DFT results

Compound & Case & Method & Remark & Result \\
\hline
a-In–Ga–Zn–O with cation ratio In:Ga:Zn = 3:1:1 & In atom (bonded to 5 O; 3.48 Å from the defect) at an O vacancy holding two H (charge 0; as two H on metals; the missing O was bonded to 1 In and 3 Zn; nearest metals Zn at 1.9 Å, Zn at 2.1 Å, In at 2.1 Å, Zn at 2.8 Å and Zn at 3.3 Å) & r2SCAN & such values missed their lab check, which had only other elements; a learned potential made the glass & QCC C_Q for In-115 217 MHz; electric field gradient asymmetry parameter 0.38 \\
a-In–Ga–Zn–O with cation ratio In:Ga:Zn = 4:1:1 & In atom (bonded to 4 O and 1 H; to 5 O without the defect; 2.23 Å from the defect) at an O vacancy holding one H (charge +1; as H on metal; the missing O was bonded to 3 In and 1 Ga; nearest metals In at 2.1 Å, Ga at 2.2 Å, In at 2.3 Å, In at 2.7 Å and Zn at 3.0 Å) & r2SCAN & such values missed their lab check, which had only other elements; a learned potential made the glass & QCC C_Q for In-115 291 MHz; electric field gradient asymmetry parameter 0.70 \\
a-In–Ga–Zn–O with cation ratio In:Ga:Zn = 2:1:3 & In atom (with a share of the trapped electrons; neighbours O at 2.16, 2.17, 2.23, 2.28 and 2.31 Å; nearest metal Ga at 2.87 Å; 2.14 Å from the defect) at an O vacancy (charge 0; the missing O was bonded to 2 In, 1 Ga and 1 Zn; nearest metals Ga at 1.7 Å, In at 2.1 Å, In at 2.4 Å, Zn at 2.7 Å and Zn at 2.9 Å) & r2SCAN & such values missed their lab check, which had only other elements; a learned potential made the glass; it may ionize in a larger cell & QCC C_Q for In-115 216 MHz; electric field gradient asymmetry parameter 0.19 \\
InGaZnO$_{4}$ (amorphous, low density, 5.53 g/cm³) & In atom (bonded to 5 O; to 6 O without the defect; 3.39 Å from the defect) at interstitial H (charge -1; as a hydroxyl; nearest metals Ga at 2.3 Å, Ga at 2.4 Å, Ga at 3.0 Å, Ga at 3.0 Å and Ga at 3.1 Å) & HSE06 on r2SCAN geometries & such values missed their lab check, which had only other elements; a learned potential made the glass; metals trap two of the electrons, and in HSE06 such forms are almost never as stable as charge +1; includes a lasting rearrangement of the glass & QCC C_Q for In-115 -119 MHz \\
amorphous In-Ga oxide (In:Ga = 2:1) & In atom (bonded to 6 O; 2.71 Å from the defect) at interstitial H (charge -1; as a hydroxyl; nearest metals Ga at 2.4 Å, In at 2.7 Å, In at 2.8 Å, In at 2.8 Å and In at 3.2 Å) & r2SCAN & such values missed their lab check, which had only other elements; a learned potential made the glass; it may ionize in a larger cell; metals trap two of the electrons, and in HSE06 such forms are almost never as stable as charge +1 & QCC C_Q for In-115 197 MHz; electric field gradient asymmetry parameter 0.46 \\
a-In–Ga–Zn–O with cation ratio In:Ga:Zn = 4:2:3 & In atom (neighbours O at 2.03, 2.14, 2.14 and 2.23 Å; H at 1.86 Å; nearest metal Ga at 3.12 Å; 1.86 Å from the defect) at an O vacancy holding one H (charge +1; as H on metal; the missing O was bonded to 3 In; nearest metals In at 2.0 Å, In at 2.2 Å, In at 2.2 Å, Ga at 3.0 Å and Zn at 3.1 Å) & LAK on r2SCAN geometries & such values missed their lab check, which had only other elements; a learned potential made the glass & QCC C_Q for In-115 238 MHz; electric field gradient asymmetry parameter 0.62 \\
a-In–Ga–Zn–O with cation ratio In:Ga:Zn = 2:1:1 & In atom (bonded to 5 O; 3.40 Å from the defect) at interstitial H (charge -1; as H on metal; nearest metals In at 1.7 Å, In at 2.1 Å, Zn at 2.5 Å, In at 3.2 Å and In at 3.4 Å) & LAK on r2SCAN geometries & such values missed their lab check, which had only other elements; a learned potential made the glass; usually not the lowest form at this charge; includes a lasting rearrangement of the glass & QCC C_Q for In-115 121 MHz \\
amorphous indium zinc oxide with an atomic In:Zn ratio of 5:1 & In atom (bonded to 6 O; 3.76 Å from the defect) at interstitial H (charge +1; as a hydroxyl; nearest metals In at 2.4 Å, Zn at 2.5 Å, In at 2.6 Å, Zn at 2.9 Å and In at 3.2 Å) & r2SCAN & such values missed their lab check, which had only other elements; a learned potential made the glass & QCC C_Q for In-115 -213 MHz; electric field gradient asymmetry parameter 0.72 \\
amorphous indium gallium oxide with an atomic In:Ga ratio of 3:1 & In atom (bonded to 5 O; 3.64 Å from the defect) at an O vacancy holding one H (charge -1; as H on metal; the missing O was bonded to 3 In and 1 Ga; nearest metals In at 2.1 Å, Ga at 2.2 Å, In at 2.5 Å, In at 2.7 Å and In at 3.7 Å) & HSE06 on r2SCAN geometries & such values missed their lab check, which had only other elements; a learned potential made the glass; it may ionize in a larger cell; metals trap two of the electrons, and in HSE06 such forms are almost never as stable as charge +1 & QCC C_Q for In-115 280 MHz \\
a-In–Ga–Zn–O with cation ratio In:Ga:Zn = 1:1:2 & In atom (bonded to 5 O; to 6 O without the defect; 2.22 Å from the defect) at an O vacancy (charge +2; the missing O was bonded to 2 In and 1 Ga; nearest metals In at 2.2 Å, Ga at 2.5 Å, In at 2.5 Å, Zn at 3.4 Å and In at 3.9 Å) & LAK on r2SCAN geometries & such values missed their lab check, which had only other elements; a learned potential made the glass; includes a lasting rearrangement of the glass & QCC C_Q for In-115 184 MHz \\
a-In–Ga–Zn–O with cation ratio In:Ga:Zn = 10:1:1 & In atom (bonded to 6 O; 3.14 Å from the defect) at interstitial H (charge +1; as a hydroxyl; nearest metals In at 2.5 Å, In at 2.6 Å, In at 2.6 Å, In at 2.9 Å and In at 3.1 Å) & HSE06 on r2SCAN geometries & such values missed their lab check, which had only other elements; a learned potential made the glass & QCC C_Q for In-115 229 MHz \\
amorphous indium gallium oxide with an atomic In:Ga ratio of 1:5 & In atom (bonded to 4 O; to 5 O without the defect; 3.18 Å from the defect) at an O vacancy holding two H (charge +2; as one H on metal and a hydroxyl; the missing O was bonded to 1 In and 3 Ga; nearest metals Ga at 1.9 Å, Ga at 2.2 Å, Ga at 2.3 Å, In at 2.5 Å and Ga at 3.6 Å) & HSE06 on r2SCAN geometries & such values missed their lab check, which had only other elements; a learned potential made the glass & QCC C_Q for In-115 165 MHz \\
amorphous In-Zn oxide (In:Zn = 1:1) & In atom (bonded to 5 O; 3.76 Å from the defect) at an O vacancy holding two H (charge 0; as two H on metals; the missing O was bonded to 4 In; nearest metals In at 2.1 Å, In at 2.1 Å, In at 2.3 Å, In at 2.5 Å and In at 3.5 Å) & LAK on r2SCAN geometries & such values missed their lab check, which had only other elements; a learned potential made the glass; includes a lasting rearrangement of the glass & QCC C_Q for In-115 -391 MHz \\
a-In–Ga–Zn–O with cation ratio In:Ga:Zn = 3:1:2 & In atom (neighbours O at 2.08, 2.09, 2.12, 2.14, 2.26 and 2.27 Å; nearest metal In at 3.13 Å; 2.58 Å from the defect) at interstitial H (charge +1; as a hydroxyl; nearest metals In at 2.4 Å, In at 2.6 Å, In at 2.8 Å, In at 2.9 Å and In at 3.4 Å) & r2SCAN & such values missed their lab check, which had only other elements; a learned potential made the glass & QCC C_Q for In-115 141 MHz; electric field gradient asymmetry parameter 0.48 \\
amorphous In-Ga oxide (In:Ga = 1:1) & In atom (bonded to 4 O; 3.64 Å from the defect) at an O vacancy holding one H (charge -1; as H on metal; the missing O was bonded to 3 In; nearest metals In at 1.6 Å, In at 2.1 Å, Ga at 3.1 Å, In at 3.5 Å and In at 3.6 Å) & r2SCAN & such values missed their lab check, which had only other elements; a learned potential made the glass; it may ionize in a larger cell; metals trap two of the electrons, and in HSE06 such forms are almost never as stable as charge +1 & QCC C_Q for In-115 -312 MHz; electric field gradient asymmetry parameter 0.89 \\
amorphous In-Ga-Zn oxide (In:Ga:Zn = 5:1:3) & In atom (bonded to 6 O at 2.13 to 2.34 Å) (the higher in coupling of 2 such), defect-free, quenched sample 2 & HSE06 on r2SCAN geometries & such values missed their lab check, which had only other elements; a learned potential made the glass & QCC C_Q for In-115 154 MHz \\
amorphous indium zinc oxide with an atomic In:Zn ratio of 1:5 & In atom (bonded to 5 O at 2.06 to 2.30 Å), quenched, defect-free, sample ID 1 & r2SCAN with semicore states & such values missed their lab check, which had only other elements; a learned potential made the glass & QCC C_Q for In-115 -244 MHz \\
a-In–Ga–Zn–O with cation ratio In:Ga:Zn = 1:4:1 & In atom (bonded to 5 O; 3.18 Å from the defect) at interstitial H (charge +1; as a hydroxyl; nearest metals In at 2.5 Å, In at 2.7 Å, Ga at 3.0 Å, In at 3.2 Å and In at 3.3 Å) & r2SCAN & such values missed their lab check, which had only other elements; a learned potential made the glass & QCC C_Q for In-115 -191 MHz; electric field gradient asymmetry parameter 0.78 \\
a-In–Ga–Zn–O with cation ratio In:Ga:Zn = 3:2:1 & In atom (bonded to 5 O at 2.07 to 2.19 Å), quenched, defect-free, sample ID 1 & HSE06 on r2SCAN geometries & such values missed their lab check, which had only other elements; a learned potential made the glass & QCC C_Q for In-115 203 MHz \\
a-In–Ga–Zn–O with cation ratio In:Ga:Zn = 2:2:1 & In atom (bonded to 5 O; to 6 O without the defect; 3.58 Å from the defect) at interstitial H (charge -1; as H on metal; nearest metals Zn at 1.6 Å, In at 2.3 Å, In at 2.6 Å, Ga at 3.4 Å and In at 3.6 Å) & HSE06 on r2SCAN geometries & such values missed their lab check, which had only other elements; a learned potential made the glass; usually not the lowest form at this charge & QCC C_Q for In-115 336 MHz \\
amorphous indium gallium oxide with an atomic In:Ga ratio of 1:2 & In atom (bonded to 6 O at 2.11 to 2.38 Å), quenched, defect-free, sample ID 2 & r2SCAN & such values missed their lab check, which had only other elements; a learned potential made the glass; the sign means little, as η is near 1 & QCC C_Q for In-115 166 MHz; electric field gradient asymmetry parameter 0.99 \\
amorphous indium zinc oxide with an atomic In:Zn ratio of 2:1 & In atom (bonded to 6 O at 2.12 to 2.37 Å), quenched, defect-free, sample ID 2 & LAK on r2SCAN geometries & such values missed their lab check, which had only other elements; a learned potential made the glass & QCC C_Q for In-115 241 MHz \\
a-In–Ga–Zn–O with cation ratio In:Ga:Zn = 2:1:2 & In atom (bonded to 6 O at 2.09 to 2.33 Å), quenched, defect-free, sample ID 2 & LAK on r2SCAN geometries & such values missed their lab check, which had only other elements; a learned potential made the glass & QCC C_Q for In-115 -199 MHz \\
a-In–Ga–Zn–O with cation ratio In:Ga:Zn = 1:2:1 & In atom (bonded to 5 O at 2.05 to 2.15 Å), quenched, defect-free, sample ID 1 & LAK on r2SCAN geometries & such values missed their lab check, which had only other elements; a learned potential made the glass & QCC C_Q for In-115 74 MHz \\